Computed values

crystal  case  theory  result
transition state of the gas-phase abstraction Rh(MeCp)(chd) + H → Rh(cyclo[CH2CHCHCHCHCH])(MeCp) + H2  doublet path; chd: 1,3-cyclohexadiene  ωB97X-D3(BJ)  C-H distance (breaking bond) 1.25 Å; C-H Mayer bond order (breaking bond) 0.60; H-H distance (forming bond) 1.05 Å; H-H Mayer bond order (forming bond) 0.36
gas-phase abstraction Pt(MeCp)(CH3)3 + F → Pt(cyclo[C(CH2)CHCHCHCH])(CH3)3 + HF  -  ωB97X-D3(BJ)  C-H distance (reacting bond in the first reactant) 1.10 Å; C-H Mayer bond order (reacting bond in the first reactant) 0.95; Hirshfeld charge on the Pt in the first reactant 0.49 e; Hirshfeld charge on the C at the reaction site in the first reactant -0.11 e
the transition state of the gas-phase oxidative addition Ru(cod)(CO)2 + CH4 → RuH(CH3)(cod)(CO)2  singlet path; cod: 1,5-cyclooctadiene  ωB97X-D3(BJ)  C-H distance (breaking bond) 1.53 Å; C-H Mayer bond order (breaking bond) 0.34; Ru-C distance (forming bond) 2.25 Å; Ru-C Mayer bond order (forming bond) 0.64; Ru-H distance (forming bond) 1.62 Å; Ru-H Mayer bond order (forming bond) 0.57
gas-phase abstraction Co(EtCp)2 + CH3 → Co(cyclo[C(CH2CH2)CHCHCHCH])(EtCp) + CH4  -  ωB97X-D3(BJ)  C-H distance (new bond in the second product) 1.10 Å; C-H Mayer bond order (new bond in the second product) 1.00; Hirshfeld charge on the C in the second product -0.17 e
reactant complex of the gas-phase abstraction Ir(cod)Cp + OH → Ir(cyclo[CH2CH2CHCHCH2CHCHCH])Cp + H2O  doublet; cod: 1,5-cyclooctadiene  ωB97X-D3(BJ)  C-H distance (bond that the reaction breaks) 1.10 Å; C-H Mayer bond order (bond that the reaction breaks) 0.93; O-H distance (bond that the reaction forms) 2.65 Å; O-H Mayer bond order (bond that the reaction forms) 0.00
entrance-channel complex of the gas-phase Nb(CH3O)5 + CH3 → Nb(CH3O)4(HCHO) + CH4 abstraction  total electron spin 1/2  ωB97X-D3(BJ)  C-H distance (bond that the reaction breaks) 1.10 Å; C-H Mayer bond order (bond that the reaction breaks) 0.96; C-H distance (bond that the reaction forms) 2.93 Å; C-H Mayer bond order (bond that the reaction forms) 0.00
the transition state of the gas-phase abstraction Ir(EtCp)(CO)2 + NH2 → Ir(cyclo[C(CH2CH2)CHCHCHCH])(CO)2 + NH3  doublet path  ωB97X-D3(BJ)  C-H distance (breaking bond) 1.31 Å; C-H Mayer bond order (breaking bond) 0.57; N-H distance (forming bond) 1.29 Å; N-H Mayer bond order (forming bond) 0.52
transition state of the gas-phase abstraction Zr(N(CH3)2)4 + CH3 → Zr(CH3NCH2)(N(CH3)2)3 + CH4  via the spin-doublet route  ωB97X-D3(BJ)  C-H distance (breaking bond) 1.27 Å; C-H Mayer bond order (breaking bond) 0.61; C-H distance (forming bond) 1.47 Å; C-H Mayer bond order (forming bond) 0.43